formula & symmetry & functional & result \\
\hline
Zn$_{4}$Zr$_{3}$Y & R$\bar{3}$m, rhombohedral & DFT-r2SCAN & bulk modulus 98 GPa \\
GaIn$_{3}$Ba & I4mm, tetragonal & DFT-r2SCAN & shear modulus 23.8 GPa; Young's modulus 60.3 GPa; Poisson ratio 0.27; density 6.52 g/cm³; hydrostatic bulk modulus 42.9 GPa; universal anisotropy index 0.18 \\